According to DFT (LDA), VSnS3Se [Pm] (on the lattice of TaSnS3Se) has a net moment of 0.1 μB/atom. According to DFT-HSE06, Mn5B2 [C2/c] has a density of states within about 0.4 eV of the Fermi level of 0.310 states/eV per atom, a spin polarisation near the Fermi level of -32.48 % and a largest spin moment on one atom of 3.798 μB. According to SevenNet-0 (machine-learned potential), SrAg2S2 [I41/amd] (-0.75% uniaxial strain along [100]) has a volume of 25 Å³/atom. According to rSCAN, ordered Ta0.5Nb0.5W [Pmmm] (+1.5% biaxial strain parallel to (001)) has a density of states within about 0.2 eV of the Fermi level of 0.713 states/eV per atom and a mean Fermi velocity of 6.545 10⁵ m/s. According to r2SCAN+D3(BJ), AlBiO3 [C2/m] has a mean electron mass of 0.73 m_e. At the DFT-r2SCAN level, Zr2TaSb [P4/mmm] shows a calculated band gap of 0.0 eV. In experiments on TiCr2AlC2 (P63/mmc), the shear modulus is 133 GPa (ceramic) and the Young's modulus is 315 GPa (ceramic). According to DFT-PBEsol, TiCr2AlC2 [P63/mmc] has a density of states within about 0.4 eV of the Fermi level of 0.684 states/eV per atom, a spin polarisation near the Fermi level of 12.93 %, a shear modulus (Hill average) of 140.7 GPa, a Young's modulus (Hill average) of 336.7 GPa, an elastic constant C11 of 355.9 GPa and an elastic constant C12 of 51.01 GPa. At the DFT-PBEsol level, BaSrSnO4 [Cmc2_1] shows a calculated band gap of 2.8 eV. According to DFT-PBEsol, MgCd2Te3 [Cm] (Cm-ordered) has an energy relative to the Cc order of -0.274 meV/atom. At the PBEsol+DMFT level, RhCo6Pt [P-6m2] shows a calculated band gap of 0.0 eV. According to DFT-PBEsol, La3SnN2 [I4/mmm] (at 3 GPa) has a volume of 23 Å³/atom. At the DFT-PBEsol level, Ca4Ti3O10 [I4/mmm] shows a calculated smallest direct gap of 2.234 eV.